[DFT-r2SCAN] γ-Nb₄N₃: superconducting temperature at other mu star (0.10) = 13 K, superconducting temperature at other mu star (0.16) = 8.3 K
[PBEsol + SOC] AuSn (space group Pnma): superconducting temperature at other mu star (0.10) = 3.1 K, superconducting temperature at other mu star (0.16) = 1.7 K